{"compound": "Rb2NaTcO4", "space_group": "I-4", "method": "r2SCAN+D3(BJ)", "remark": "doubtful", "static dielectric constant ε_0": 8}
{"compound": "CaAlNi4", "space_group": "F-43m", "method": "RPA@r2SCAN", "ΔE_f [eV/atom]": -0.2}